{"formula": "RuTeSe", "sg": "Pmn21, orthorhombic", "xc": "MACE-MPA-0 (machine-learned potential)", "remark": "without LO-TO splitting", "highest optical phonon frequency at Γ [cm^-1]": 240}
{"formula": "SiPSe3", "sg": "P21/c, monoclinic", "xc": "HSE06@PBE", "calculated electronic band gap [eV]": 2.08}
{"formula": "B2NP", "sg": "R3m, rhombohedral", "case": "-2.4% biaxial strain in the (0001) plane", "xc": "LDA", "lowest zone-center optical phonon frequency (negative if imaginary) [cm^-1]": 294.9}
{"formula": "WNb3Se7Te", "sg": "P3m1", "case": "-1.5% biaxial strain in the (0001) plane", "xc": "r2SCAN+D3(BJ)", "energy difference ΔE with respect to the unstrained lattice [meV per atom]": 6.776, "mean in-plane normal stress in the tension-positive convention [GPa]": -3.067}
{"formula": "Li2IBr", "sg": "P4/mmm, tetragonal", "xc": "LAK", "remark": "doubtful", "hole effective mass (harmonic mean over directions) [m_0]": 1.010}
{"formula": "AgNiCu2", "sg": "R-3m, rhombohedral", "xc": "LDA", "calculated electronic band gap [eV]": 0.00}
{"formula": "FeCo3PtNi3", "sg": "P4mm, tetragonal", "case": "+2% uniaxial strain along [001], other dimensions held", "xc": "BLYP", "net magnetization [μB/atom]": 1.27}
{"formula": "GaIn6P7", "sg": "R3m, rhombohedral", "case": "-2.4% biaxial strain in the (0001) plane, other dimensions held", "xc": "PBEsol", "nearest-neighbor distance averaged over all atoms [Å]": 2.462, "min. In–1NN distance [Å]": 2.488, "d_max from In to its first coordination shell [Å]": 2.523}
{"formula": "Nb2WMo", "sg": "P2/m", "case": "-1.2% biaxial strain in the (100) plane", "xc": "r²SCAN", "mean atomic volume [Å^3/atom]": 16.6}
{"formula": "ZnIn2S4", "case": "two-dimensional structure, +1.5% uniaxial strain along a shortest lattice vector", "xc": "TPSS", "remark": "doubtful", "work function Φ [eV]": 6.46}
{"formula": "SrMg4Al", "sg": "P-6m2, hexagonal", "xc": "SevenNet-l3i5 (machine-learned potential)", "mean atomic volume [Å^3/atom]": 26.8}
{"formula": "TiWAl4", "sg": "Amm2, orthorhombic", "case": "+2% uniaxial strain along [001]", "xc": "EAM (force field)", "energy difference ΔE with respect to the unstrained lattice [meV per atom]": 0.783, "uniaxial stress σ (positive in tension) [GPa]": 0.777}
{"formula": "Cs3BrI2", "sg": "C2/m", "xc": "HSE06@PBE", "calculated electronic band gap [eV]": 4.92}
{"formula": "stannite-type Cu2HgGeS4", "case": "+2.25% biaxial strain in the (001) plane", "xc": "LDA", "remark": "doubtful: the gap is so narrow that the bands may be crossed or inverted", "calculated minimum vertical band gap [eV]": 0.024, "observed": "unstrained Cu2HgGeS4 (high-temperature orthorhombic, Pmn21): band gap = 1.6 eV"}
{"formula": "CoBr2", "case": "sheet", "xc": "r²SCAN", "electron affinity χ [eV]": 5.21}
{"formula": "TiTaSi2", "sg": "P-6m2, hexagonal", "case": "-2.4% biaxial strain in the (010) plane", "xc": "LDA", "electronic DOS in a window of about ±0.2 eV centered on the Fermi energy [states/eV per atom]": 0.517, "average Fermi velocity [10⁵ m/s]": 5.431}
{"formula": "hematite (Fe2O3)", "case": "spins ferromagnetic", "xc": "r²SCAN", "remark": "doubtful", "calculated electronic band gap [eV]": 0.29, "observed": "Fe2O3 (hematite, R-3c): band gap = 2.2 eV (direct)"}
{"formula": "Sn3Ge4Si3", "sg": "Cm, monoclinic", "xc": "GFN1-xTB (tight binding)", "incompressibility [GPa]": 68}
{"formula": "RbKMg2F6", "sg": "Fm-3m, cubic", "xc": "PBE", "lowest zone-center optical phonon frequency (negative if imaginary) [cm^-1]": 107.5, "average electronic part of the relative permittivity": 2.127, "directionally averaged long-wavelength refractive index": 1.458, "Δn (ne − no)": 0.000}
{"formula": "Sn2GeSiO8", "sg": "Cmmm, orthorhombic", "xc": "PBEsol", "mean atomic volume [Å^3/atom]": 10.4}
{"formula": "Sc2ZrAs2S2", "sg": "Pmmm", "xc": "SevenNet-l3i5 (machine-learned potential)", "remark": "without LO-TO splitting", "highest optical phonon frequency at Γ [cm^-1]": 264}
{"formula": "Mg3CdS4", "sg": "P-43m", "xc": "GW (G0W0@PBEsol)", "calculated minimum vertical band gap [eV]": 4.055}
{"formula": "Ga3PSb2", "sg": "Imm2, orthorhombic", "case": "-3.6% biaxial strain in the (010) plane", "xc": "MACE-MPA-0 (machine-learned potential)", "mean atomic volume [Å^3/atom]": 25.1}
{"formula": "Ti3GeO8", "sg": "Cmmm", "case": "-1.2% biaxial strain in the (010) plane", "xc": "SCAN", "calculated electronic band gap [eV]": 1.91}